Simulation summary

formula & symmetry & case & method & remark & result \\
\hline
cubic Ir & No. 225 & P$_{\mathrm{i}}$ defect & DFT (PBEsol) & not checked against measurements & formation energy above that of the most favorable P site 2.27 eV \\
orthorhombic TiSi$_2$ & No. 63 & P$_{\mathrm{i}}$ defect & RPBE & not checked against measurements; a host atom left its site as it relaxed & E$_f$ − E$_f$,min for P sites, Ti-rich limit bounded by zero native defect formation energy 5.29 eV; E$_f$ − E$_f$,min for P sites, Si-rich limit bounded by zero native defect formation energy 4.19 eV; formation energy above that of the most favorable P site, for chemical potentials at the middle of their allowed range 4.74 eV \\
hexagonal Ru & No. 194 & P$_{\mathrm{i}}$ defect & RPBE & not checked against measurements & formation energy above that of the most favorable P site 2.65 eV \\
tetragonal CuAl$_2$ & No. 140 & P$_{\mathrm{Al}}$ defect & DFT (PBEsol) & not checked against measurements & E$_f$ − E$_f$,min for P sites, Cu-rich limit bounded by zero native defect formation energy 0.00 eV; E$_f$ − E$_f$,min for P sites, Al-rich limit bounded by zero native defect formation energy 0.38 eV; formation energy above that of the most favorable P site, for chemical potentials at the middle of their allowed range 0.00 eV \\